Calculated properties

r2SCAN meta-GGA predicts that Cd2Zn2SSe3 in P3m1 has a hole mass (harmonic mean over directions) of 0.365 m_e. r2SCAN meta-GGA predicts that PbZnP2 in P-4m2 has a volume of 23.9 Å³ per atom.